Computed values

| formula | space group | case | theory | result |
|---|---|---|---|---|
| SrCo$_2$In$_2$ | I4/mmm | - | PBEsol | formation energy 0.10 eV/atom |
| Sr$_5$MgSe$_6$ | C2/m | - | PET-MAD-S 1.6 (machine-learned potential) | incompressibility 48 GPa |
| BiInO$_3$ | Pmc2$_1$ | on the lattice of BiGaO3 | PBEsol | theoretical E$_g$ 2.08 eV |
| Zn$_4$SSe$_3$ | P3m1 | - | r2SCAN | crystal density 5.018 g/cm^3; average nearest-neighbour interatomic distance 2.406 Å; cell length a 3.951 Å; unit-cell edge length c 12.98 Å; ⟨d$_{NN}$⟩ (Zn site, 4-fold coordination) 2.425 Å |